Calculated properties

| formula | symmetry | functional | remark | calculated band gap [eV] |
|---|---|---|---|---|
| LaPdGe₃ | I4mm | r²SCAN | - | 0.0 |
| Sm₃Mn₄Sn₄ | Immm | r²SCAN | 4f levels left out | 0.0 |
| LiGeCl₃ | R3m | HSE06 | - | 5.3 |
| Ba₃Mn₂V₄O₁₄F₂ | C2/m | r2SCAN+U | - | 2.9 |